Simulation summary

DFT-HSE06 gives Fe on Mg's site in MgO (Fm-3m) (net spin 4 μB at charge 0 and 3 μB at charge -1) (remark: such barriers missed their lab check, and real ones can be far lower) a classical barrier for electron capture at charge state 0 (configuration-coordinate diagram) of 0.10 eV and a ΔEb for e⁻ capture (Marcus), initial charge state 0 of 0.10 eV.

DFT-r2SCAN gives an As-for-Zr substitution (AsZr) in m-zirconium(IV) oxide (total spin moment of 0 μB in the +1 charge state and 1 μB in the 0 charge state) (remark: one charge is never the lowest (negative U); the carrier changes its orbital on the way; the host also self-traps holes; such barriers missed their lab check, and real ones can be far lower) a classical hole capture barrier at charge 0 from the configuration coordinate diagram of 0.02 eV and a Marcus activation energy for hole capture by the defect in charge state 0 of 0.01 eV.